DFT results

Within RPBE, a (001)-oriented surface of tetragonal Al1 Au3 Re1 Si1 (P4/nmm, No. 129) is found to have a COOH adsorption energy (RPBE) of -0.07 eV, a HCOO adsorption energy (RPBE) of -0.47 eV and a COOH adsorption energy minus HCOO adsorption energy using the RPBE functional of 0.39 eV.